DFT results

| Formula | Symmetry | System | Method | Result |
|---|---|---|---|---|
| Sr2FeI6 | Fm-3m | at 4 GPa | PET-OMat-S (machine-learned potential) | volume 31 Å³ per atom |
| LuAl<sub>3</sub> | P6<sub>3</sub>/mmc | - | RPBE | density of states within about 0.2 eV of the Fermi level 0.408 states/eV per atom |
| SnS<sub>2</sub> | Fd-3m | - | DFT-LDA | volume 23 Å³ per atom |
| graphite (C) | P63/mmc | - | DFT-LDA | lowest optical phonon at the zone centre (negative if imaginary) 45.06 cm⁻¹ |